Within r2SCAN with HSE06 band edges, the Ar_i defect in ordered In0.25Al0.75As (space group P-43m, cubic) (chemically ordered alloy) (remark: the carriers may be the host's own; a lower state may be missing; such peaks were too low in GaN) is found to have an emission maximum assuming radiative electron capture by a center of charge +2 of 0.80 eV.